We ran r²SCAN on selenium replacing oxygen (Se_O) in corundum (alumina) (spin magnetic moments of 0 and 1 μB in charge states +4 and +3, respectively) (remark: it has rearranged away from the named sites; one charge is never the lowest (negative U); an unsure charge correction; such values missed their lab check) and found that its energy released on relaxing charge state +4 from the equilibrium geometry of charge state +3 to its own is 1.99 eV, its Huang–Rhys factor for lattice relaxation after the charge-state change +3 → +4, evaluated in charge state +4 is 43, its effective phonon energy ħΩ in charge state +4, along the +4/+3 configuration coordinate is 40 meV, its energy released on relaxing charge state +3 from the equilibrium geometry of charge state +4 to its own is 1.98 eV, its Huang–Rhys factor for lattice relaxation after the charge-state change +4 → +3, evaluated in charge state +3 is 49 and its effective phonon energy ħΩ in charge state +3, along the +4/+3 configuration coordinate is 35 meV.
When a Ga atom (bonded to 4 O; 3.49 Å from the defect) at interstitial H (charge -1; as a hydroxyl; nearest metals Zn at 2.3 Å, Ga at 2.4 Å, Ga at 2.4 Å, In at 2.8 Å and In at 2.9 Å) in amorphous mixed oxide of indium, gallium and zinc in the atomic proportions 2:2:1 is calculated with HSE06 on r²SCAN geometries (remark: such values missed their lab check; a learned potential made the glass; it may ionize in a larger cell; metals trap two of the electrons, and in HSE06 such forms are almost never as stable as charge +1), the gallium-71 quadrupolar coupling C_Q is 29.9 MHz.
We ran r²SCAN on HSE06 geometries on a carbon vacancy defect (Vac_C) in 4H-silicon carbide (space group P63mc) (4H polytype, charge -1, spin 1/2, on the quasi-cubic site of C, about Cs symmetry, nucleus: C with 4 Si at 1.87 to 1.95 Å, 3.54 Å from the atom with the most spin, mean of 2 alike) and found that its atomic spin population (Voronoi partitioning) is 0.031 electrons.
We ran unimolecular rate theory on PBE0-D3(BJ) on gaseous CH2CHI (10 Pa in a N2 background of 100 Pa) (remark: the same calculation in ωB97M-V missed its lab check on main-group rates; faster routes may be missing) and found that its decadic logarithm of the maximum total rate coefficient for single-step unimolecular decomposition in s⁻¹ at 100 °C is -22.1, its decadic logarithm of the maximum total rate coefficient for single-step unimolecular decomposition in s⁻¹ at 200 °C is -14.6, its decadic logarithm of the maximum total rate coefficient for single-step unimolecular decomposition in s⁻¹ at 300 °C is -9.7, its decadic logarithm of the maximum total rate coefficient for single-step unimolecular decomposition in s⁻¹ at 400 °C is -6.3 and its T at which k_uni,max = 0.01 s⁻¹ (upper bound, all one-step unimolecular decomposition channels) is 600 °C.
We ran r²SCAN on H at an interstitial site in amorphous In-Zn oxide (In:Zn = 1:2 at. ratio) (charge -1, hydroxyl O bonded to Zn at 1.96 and 2.18 Å and In at 2.28 Å, next O at 1.71 Å from H) (remark: a learned potential made the glass; this method's wavenumbers just missed their lab check) and found that its ν_O-H (harmonic) is 3023 cm-1, its O–H bond distance is 1.000 angstrom and its net Bader charge of H is 0.63 e.
When Ti(NH3)F4(ad) → Ti(NH2)(HF)F3(ad) on TiN(100) (N/Ti-terminated) is calculated with optB88-vdW//rev-vdW-DF2 (remark: this method puts whole depositions too far uphill), the reaction energy E_rxn, non-interacting separate adsorbates is 1.35 eV.
When the recoil ejection of SiH3 from the surface of Si(111), with one H on each top Si atom, then modified (added H: 6.9 per nm²) (single trajectory, recoil energy 3.853 eV, whole SiH3 group kicked along the outward surface normal, 1 Si–Si bond to the surface, group's Si atom 0.68 Å below the topmost atom, 1.15 nm² cell, 0 K) is calculated with r²SCAN molecular dynamics, the local moment μ(SiH3) (within atomic spheres, t = 12.41 fs) is 0.00 μ_B, the local moment μ(SiH3) (within atomic spheres, t = 24.79 fs) is 0.00 μ_B, the local moment μ(SiH3) (within atomic spheres, t = 40.15 fs) is 0.00 μ_B, the local moment μ(SiH3) (within atomic spheres, t = 59.95 fs) is 0.23 μ_B and the local moment μ(SiH3) (within atomic spheres, t = 88.55 fs) is 0.28 μ_B.
When the reaction Rh(acac)3(g) + 1/2 (CH3)3CNH2(g) → Rh(s) + 3 Hacac(g) + 1/2 CH3CCH(g) + 1/2 HCN(g) (Hacac: acetylacetone (enol), acac: acetylacetonate) is calculated with ωB97M-V with measured sublimation enthalpies (remark: this method missed its lab check), the ΔH(298 K) of reaction is 1.22 eV.